Pb₂HfGeO₈ [Cmmm] / PBEsol / S-wave velocity of the polycrystalline material 2.884 km s⁻¹ / elastic Debye temperature θ_D 414.3 K
Ga₂MgSiN₄ [I4̄2m], at 9 GPa / PBEsol (remark: without LO-TO splitting) / ω_max(Γ) 837 1/cm
Bi₂O₂Se [I4/mmm] / mBEEF / calculated energy band gap 0.79 eV
SnGaRh₆ [Cmmm] / r2SCAN / average distance between Ga and its 12 nearest neighbours 2.721 Å